Calculated properties

RPBE on r²SCAN geometries run on F-bearing amorphous SiO2, rearranged, one impact of a neutral 35 eV Ar atom, incident along the normal, aimed at a point 0.1 Å from the highest atom, which is F, on a line that passes 0.10 Å from F 0.8 Å above the top and 1.02 Å from Si 0.4 Å below the top, slab at 0 K (remark: not checked against measurements; a longer run might end differently; the slab is thin for this impact; one trajectory, not a mean; a learned potential made the glass) finished: total-energy difference, final state (relaxed slab, departed species at rest) minus initial state (undisturbed slab, free projectile) = 4.60 eV
harmonic transition-state theory on RPBE//rev-vdW-DF2 run on reaction Mo(PhMe)2* → Mo(PhMe)* + PhMe* on Mo(110) precovered with 1.1 PhMe per nm², cell cross-section 1.75 nm^2 (remark: the barrier may be far too high, as the path may not begin at the reactant's lowest pose; the path may rise further; only an estimate, as no saddle converged; may be too fast, as any rise to the separated fragments isn't counted; the reactant is unbound in this method, so this means little) finished: log10(k1/s⁻¹), forward step, T = 200 °C = 2.9, log10(k1/s⁻¹), forward step, T = 300 °C = 4.6, log10(k1/s⁻¹), forward step, T = 400 °C = 5.8
r²SCAN+rVV10 run on antipolar orthorhombic Pbca HfO2 with a scandium cation fraction of 6.25% and a compensating oxygen-vacancy concentration of 1.56% of O sites, epitaxial constraint: polar phase (111), biaxial strain +2%, orientation of lowest energy for this phase, 1 SQS, Hf30Sc2O63 finished: volume per cation site = 33.82 Å^3, σin-plane, mean (+ tensile, − compressive) = 8.6 GPa
DD-r²SCAN run on α-aluminium oxide (R-3c, #167), Na_Al center, spin-polarized, total moment 3 μB at charge state +1 and 2 μB at charge state 0 (remark: the spin is unsure) finished: ΔQ in the one-dimensional configuration coordinate diagram (+1/0) = 1.54 amu^½ Å, max. atomic displacement, +1/0 = 0.15 Å
r²SCAN run on cubic ordered AlSb0.125As0.875 (F-43m, #216), P_i center, chemically ordered alloy (remark: a lower state may be missing) finished: number of unpaired electrons (q = +1) = 0.0, number of unpaired electrons (q = 0) = 1, number of unpaired electrons (q = -1) = 0.0
r²SCAN on HSE06 geometries run on wurtzite GaN (P63mc), Pt on Ga's site, charge +2, spin 1/2, about Cs symmetry, nucleus: Ga with 4 N at 1.93 to 2.02 Å, 3.27 Å from the atom with the most spin, mean of 2 alike finished: ⁶⁹Ga nuclear quadrupole coupling eQV_zz/h = 23.0 MHz, integrated spin magnetization in the atom's Voronoi volume = 0.005 electrons
HSE run on zinc blende gallium(III) phosphide, Sb_Ga center, spin-polarized, total moment 1 μB at charge state +1 and 0 μB at charge state 0 finished: ΔQ in the one-dimensional configuration coordinate diagram (+1/0) = 4.87 amu^½ Å, max. atomic displacement, +1/0 = 0.32 Å
LDA on r²SCAN+rVV10 geometries run on substrate-free (010) film of beta-Ga2O3 (C2/m) made up of 10 cationic layers, indices referred to a 12.2 × 3.0 × 5.8 Å cell, 2 × (2 N substituting for 3 O) per 69 Å² surface cell on each side (remark: not checked against measurements; it may have no barrier to the lower form; only metastable) finished: surface formation energy (mean of both faces, relative to the crystal and free NH3 and H2O at 0 K) = 3.21 J m-2, energy relative to the bulk β (C2/m) phase and free NH3 and H2O at 0 K = 692.3 meV per cation, formation energy from the clean slab per 2 N substituted for 3 O (NH3 consumed, H2O released, negative if exothermic) = 3.431 eV, magnitude of the vacuum-level step across the film = 0.02 eV
HSE06-D3(BJ)//r²SCAN+rVV10 run on Cl-terminated Si(100)-(2×1), one Cl per dimer atom, etch step (*Si)2(*SiCl)SiCl + Br(g) → Si-Br-Si, with the radical bridging the two atoms whose bond has parted (Br• breaking the Si-Si dimer bond), 1.18 nm^2 surface supercell (remark: this method missed its lab check on barriers; a barrierless path may exist; its electronic state is in doubt; other bonds change too; semilocal DFT tends to lower or remove radicals' barriers; the path was followed in a higher electronic state; the saddle covers only part of the step) finished: reverse barrier = 0.97 eV
RPBE//rev-vdW-DF2 run on (CH3)2NNH2(ads) → CH3N(CH2)NH2(ads) + H(ads) on Ru(0001) with 1.3 nm⁻² of preadsorbed 2,3-dimethylbutadiene, 1.59 nm² cell, dmbd: 2,3-dimethylbutadiene finished: forward activation barrier from the adsorbed reactant = 0.80 eV
rev-vdW-DF2 run on SiH3SiHSiH3* on Si-terminated Mo3Si(110) precovered with 8.9 Si*/nm², cell cross-section 1.35 nm^2 finished: shortest Si(adsorbate)–Si(surface) bond length = 2.34 Å, longest Si-H bond length in the adsorbate = 1.50 Å, adsorbate Si–Si bond length = 2.35 Å
HSE06 on r²SCAN geometries run on non-crystalline In–Ga–Zn oxide with [In]:[Ga]:[Zn] = 1:4:1, O atom (neighbours Ga at 1.86 Å (which has 4 O), Ga at 1.89 Å (4 O), Ga at 2.06 Å (4 O); H at 2.28 Å; 2.28 Å from the defect) at interstitial H (charge -1; as H on metal; nearest metals Ga at 1.7 Å, Ga at 1.8 Å, Ga at 2.6 Å, Zn at 2.7 Å and In at 3.1 Å) (remark: such values missed their lab check; a learned potential made the glass; usually not the lowest form at this charge) finished: ¹⁷O quadrupolar coupling constant C_Q = 5.58 MHz, asymmetry ηQ of the quadrupole coupling tensor = 0.33
r²SCAN+rVV10//rev-vdW-DF2 run on reaction Ni(tmeda)Cl2* → NiCl2* + tmeda* on Ni/Si-terminated NiSi(111) precovered with 2.6 N(CH3)2 per nm², 1.54 nm² cell, tmeda: tetramethylethylenediamine (remark: the same calculation in rev-vdW-DF2 missed its lab check on clean surfaces' barriers; the path may rise further; any barrier to entering the layer is left out; only an estimate, as no saddle converged; may be bound too weakly, as this method favours another spin; the top lies below the separated reactants or products) finished: transition-state energy relative to the gas-phase reactant = -0.73 eV
r²SCAN+rVV10 run on hydroxylated monoclinic HfO2 (-111) with terminal OH, bridging OH and H2O densities of 2.3, 2.3 and 2.3 nm⁻² respectively, reaction O-H* + SiH3(NiPr2) → O-SiH3* + HNiPr2 (first ligand exchange), periodic surface cell, 1.31 nm² finished: Bader charge on the reacting O atom in the transition state = -1.33 e, Bader charge on the reacting H atom in the transition state = 0.57 e, Bader charge on the reacting Si atom in the transition state = 3.01 e, Bader charge on the reacting N atom in the transition state = -1.38 e
transition-state theory on RPBE//r²SCAN+rVV10 run on β-Si3N4(0001) with 6.0 F and 6.0 NH per nm², etch step (*N)2SiF2 + H2O(g) → (*N)SiF2(OH) + *NH (H2O breaking the Si-N back bond; once the site has reacted with 1 HF; the site also has a dative bond to *NH2), 1.50 nm² cell (remark: r2SCAN+rVV10 missed its lab check on barriers; a higher saddle may lie on the way; a lower path may exist) finished: log10 of the rate of passage through the TS in s⁻¹ per free site from the gas-phase reactant at 1 Torr and 25 °C = -21.7, log10 of the rate of passage through the TS in s⁻¹ per free site from the gas-phase reactant at 1 Torr and 250 °C = -11.8, log10 of the rate of passage through the TS in s⁻¹ per free site from the gas-phase reactant at 1 Torr and 600 °C = -6.6
rev-vdW-DF2 run on reaction Cu(hfac)(vtms)* → Cu(CF3C(O)CC(CF3)O)(vtms)* + H* on Al/Cu-terminated η2-CuAl(001) (axes b < c < a), hfac: hexafluoroacetylacetonate, vtms: vinyltrimethylsilane, SiC5H12 (remark: the barrier may be too low, as DFT didn't follow the whole path; a much lower path may exist; it probably has a faster way to split) finished: dTS(C-H), breaking bond = 1.48 Å, absolute value of the transition-state imaginary frequency, frozen slab = 931 1/cm, q_Bader(ads) at the TS = -1.99 e, ZPE difference between transition state and initial state = -0.18 eV
r²SCAN + a Boltzmann size-effect model run on orthorhombic Lu2Ni2In (Cmmm, #65), (001) surface on top, [100] current flow, single-crystal, purely diffuse surfaces, a the shorter of the a and b axes (remark: not checked against measurements; its bulk resistivity comes from a calculation that missed its lab check) finished: film resistivity ρ at t = 5 nm, T = 295 K = 14.0 μΩ-cm, film resistivity ρ at t = 10 nm, T = 295 K = 12.3 μΩ-cm, film resistivity ρ at t = 20 nm, T = 295 K = 11.2 μΩ-cm
r²SCAN run on Cl-doped amorphous In-Ga-O (one Cl_O, In:Ga = 1:5), mean of the values at the individual sites (remark: a learned potential made the glass; not checked against measurements) finished: ΔE for filling V_O with ½Cl2 (q = 0 → +1, EF = E_CBM, negative if favorable) = -2.05 eV
optB88-vdW//rev-vdW-DF2 run on the reaction 2 Ni(dmap)2(g) + SiHCl3(g) + H2(g) → Ni2Si(s) + 2 Hdmap(g) + 2 CH3N(CH3)CH2C(CH3)O(g) + 3 HCl(g), Hdmap: 1-dimethylamino-2-propanol, dmap: 1-dimethylamino-2-propoxide (remark: this method missed its lab check, putting depositions too far uphill) finished: electronic reaction energy ΔEr = 1.45 eV, reaction free energy at 200 °C with each gas at 1 bar = -1.76 eV, reaction free energy at 300 °C with each gas at 1 bar = -2.39 eV, reaction free energy at 400 °C with each gas at 1 bar = -3.02 eV
PW6B95-D3(BJ)//ωB97X-D3(BJ) run on complex between the products Si(NHNH2)(OCH3)3 and CH3OH of the gas-phase Si(OCH3)4 + N2H4 protolysis, singlet state (remark: not checked against measurements) finished: ΔH_298 with respect to the isolated reactants = 22.9 kJ/mol
RPBE-D3//r²SCAN+rVV10 run on Hf(OiPr)4 adsorbed on Si0.5Ge0.5(100)-(2×1), with one H on each dimer atom, coverage 0.41 per nm², reacted: its Hf on 1 Ge, 1 of its O on 1 Si, inserted into a surface bond, and in the surface 1 Ge-Si bond opened (remark: not checked against measurements; one random arrangement of the alloy; counts from the monomer, though the vapour can be largely dimers; other products may be lower) finished: energy change on reactive adsorption of the gas-phase molecule (negative if exothermic) = -0.62 eV
LC-ωPBE-D3(BJ)/SMD//B3LYP-D4 run on aqueous cleavage of the Si-O bond of Si(CH=CH2)(CH3)2-OSiH3 (a cluster model of a silylated oxide or low-k film) by water, neat H₂O, direct path not via an adduct, 3 added explicit H₂O (remark: this method missed its lab check; the change with temperature is unreliable) finished: log10(k_Eyring/s⁻¹) per bond at 80 °C in pure water = -8.9, log10(k_Eyring/s⁻¹) per bond at 160 °C in pure water = -6.7
r²SCAN run on cubic gallium(III) arsenide (F-43m, #216), arsenic on the gallium sublattice at the Ga core of an undissociated 60° perfect dislocation, Burgers vector 1/2⟨110⟩, line along ⟨110⟩, glide plane (111), core structure: glide set, with a 5/7 ring and a single period, one defect per 16.0 Å of line (remark: this method missed its lab check in Si) finished: binding energy to the dislocation (positive = attractive) for a mid-gap Fermi level, charge state 0 at the core and +1 in the bulk = 2.31 eV, Eb to the dislocation (q = 0, Eb > 0 attractive) = 2.44 eV
rev-vdW-DF2 run on F adatom on the Si-terminated IrSi(011) surface, axes b < a < c, the most weakly bound atom of an adsorbed layer of 5.1 F atoms/nm² (4 per cell), with the others left on the surface, most stable site finished: height h of F above the top atoms of the bare surface = 1.75 Å, shortest F–Si distance = 1.62 Å, r(F···F) to the closest other F in the layer = 3.69 Å, atoms-in-molecules (AIM) charge of fluorine = -0.82 e
rev-vdW-DF2 run on the reaction Si2H6* → 2 SiH3* on Si-terminated PtSi(011) (axes b < a < c) precovered with 3.8 CH2CHCH2 per nm², 1.58 nm² cell (remark: not checked against measurements) finished: reaction energy for separately adsorbed reactants and products = -0.74 eV
r²SCAN+rVV10 run on shorted capacitor of monoclinic (P21/c) Hf0.5Zr0.5O2 (001) between Ni(001) electrodes, 8 cation planes thick, ordered alloy, clamped to the polar phase's lattice, twofold axis a along the polar phase's long axis, fcc Ni strained to fit the film, abrupt single-domain model (remark: not checked against measurements) finished: magnitude of the out-of-plane electric field in the film = 0.0 MV/cm
rev-vdW-DF2//r²SCAN+rVV10 run on α-AlF3, (11-20) surface, reaction Al* + F* + SiI4(g) → AlI* + SiFI3(g) at a top Al atom (originally bonded to 5 F), 1.39 nm^2 surface supercell (remark: not checked against measurements) finished: ligand-uptake reaction energy = -0.12 eV
HSE06 on HSE06+D3(BJ) geometries run on a-HfO2/1L-WS2 heterostructure, Hf atom (bonded to 5 O at 2.07 to 2.17 Å and 1 Hf at 3.42 Å; 1.9 Å from the defect's centre; 5.0 Å into the amorphous HfO2 from the interface) at an O vacancy (charge 0; 3.2 Å into the amorphous HfO2 from the interface) in a stack (remark: one small model of the interface) finished: hafnium partial atomic charge (IAO scheme, ground state) = 1.27 e
ωB97M-V//ωB97X-D3(BJ) run on gaseous Co(CF3)(CO)3, name: tricarbonyl(trifluoromethyl)cobalt (remark: a ground state's spin is unsure) finished: spin multiplicity of the lowest electronic state = 1
HISS run on cubic yttrium(III) oxide, Bi_Y center, at the Y site with 6 O neighbors (average distance 2.28 Å), spin moment 0 μB in the +2 charge state and 1 μB in the +1 charge state (remark: one charge is never the lowest (negative U); such values missed their lab check) finished: energy released on relaxing charge state +2 from the equilibrium geometry of charge state +1 to its own = 1.46 eV, SHR in charge state +2, from the geometry of charge state +1 = 23, effective phonon energy ħΩ in charge state +2, along the +2/+1 configuration coordinate = 62 meV, energy released on relaxing charge state +1 from the equilibrium geometry of charge state +2 to its own = 1.55 eV, SHR in charge state +1, from the geometry of charge state +2 = 26, effective phonon energy ħΩ in charge state +1, along the +2/+1 configuration coordinate = 56 meV
ωB97M-V//ωB97X-D3(BJ) run on gas-phase dissociative electron attachment e⁻ + Ti(NHtBu)(OMe)3 → Ti(OMe)3 + NHtBu⁻ (remark: not checked against measurements) finished: reaction threshold energy from thermochemistry at 0 K = 2.41 eV
PBEsol on HSE06 geometries run on monoclinic ZrO2 (P21/c), F on O's site next to Sc on Zr's site, charge +1, spin 1/2, on the O site with 3 Zr at a mean 2.09 Å, about C1 symmetry, nucleus: Zr with 7 O at 2.04 to 2.26 Å, 2.26 Å from the atom with the most spin (remark: the isotropic part is numerically unsure by about 3 MHz; the isotropic part lacks core polarization) finished: isotropic hyperfine parameter a for zirconium-91 = 5.87 MHz